Simulation summary

When Sr₂InAlO₅ [Cmc2₁] (T/K = 300) is calculated with r²SCAN, the median heat-carrier speed in the most thermally conductive direction is 2.3 km/s and the median τ of heat-carrying phonons along the κ_max direction is 4.4 ps.

We ran r²SCAN on Ba₂Ru₂As₂N [C2/m] and found that its superconducting gap parameter Δ is 0.16 meV, its relative spread of the superconducting gap is 42 %, its London penetration depth λL is 98 nm, its ξ is 300 nm, its electronic specific heat coefficient γ including electron-phonon enhancement is 11 mJ/(K² mol of formula units) and its total DOS at the Fermi level (both spins) is 0.45 per eV per atom.

We ran HSE06 on free carriers (electrons) in Pr₂NCl₃ [Ibam] and found that its thermopower S with 1e+18 carriers/cm³ at 300 K is -606 μV/K, its thermopower S with 1e+19 carriers/cm³ at 300 K is -409 μV/K, its thermopower S with 1e+20 carriers/cm³ at 300 K is -221 μV/K and its thermopower S with 1e+21 carriers/cm³ at 300 K is -74 μV/K.

When LaPt₂B [P6₂22] is calculated with r²SCAN, the direction-averaged coefficient of linear thermal expansion (CLTE) at 300 K is 9.4 ppm/K, the mean αL (300–1000 K) is 9.9 ppm/K, the full-QHA average linear expansion coefficient α at 300 K is 10.3 ppm/K, the electronic part of the thermal expansion is -0.1 ppm/K, the Gruneisen constant at 300 K is 1.77 and the thermal pressure coefficient at 300 K is 3.7 MPa/K.

When SbO₂F [Cc] is calculated with r²SCAN (remark: signs depend on the cell's orientation), the e11 is -0.03 C/m2, the e12 is 0.09 C/m2, the e13 is -0.08 C/m2, the e15 is -0.25 C/m2, the e24 is 0.04 C/m2 and the e26 is 0.25 C/m2.

When Mg₂NiCr₃S₈ [R3̄m] (T/K = 600) is calculated with r²SCAN (remark: metallic, and in good metals electrons carry most of the heat; the lattice part leaves out scattering by electrons, so may be too high), the phonon thermal conductivity along the a axis is 3.4 W m⁻¹ K⁻¹, the κ_lat (b axis) is 3.4 W m⁻¹ K⁻¹ and the κph ∥ c is 2.3 W m⁻¹ K⁻¹.

When Be₂PN₃ [Cmc2₁] (T/K = 300) is calculated with r²SCAN, the median phonon mean free path for heat conduction is 130 nm, the κ-weighted median phonon speed is 7.0 km/s and the median lifetime of heat-carrying phonons is 17 ps.

When MgTe [Fm3̄m] is calculated with r2SCAN+rVV10, the phonon free energy Fph(50 K) is 24 meV/atom, the phonon free energy Fph(100 K) is 18 meV/atom, the phonon free energy Fph(200 K) is -6 meV/atom, the phonon free energy Fph(298 K) is -41 meV/atom, the phonon free energy Fph(600 K) is -194 meV/atom and the phonon free energy Fph(1000 K) is -456 meV/atom.